1. Ga3Ni4Y2 (011) surface (Cmce), spin-unpolarized: r2SCAN meta-GGA electron work function 3.73 eV
2. Hf5MoN6 (C2/m), (10-1) surface: r2SCAN meta-GGA electron work function 2.22 eV
3. V3Hf2N5 (100) surface (C2/m): r2SCAN meta-GGA electron work function 3.32 eV
4. WTi2O (104) surface (P4/nmm): r2SCAN meta-GGA electron work function 4.31 eV
5. Ru5Ti3B2 (100) surface (P4/mbm): r2SCAN meta-GGA electron work function 4.10 eV
6. Pb4Pt3Pd (10-11) surface (P-3m1): r2SCAN meta-GGA electron work function 4.20 eV
7. TcSi (Pm-3m), (211) surface: r2SCAN meta-GGA electron work function 4.37 eV
8. ZrHf2SrN4 (01-15) surface (R-3m): r2SCAN meta-GGA electron work function 2.90 eV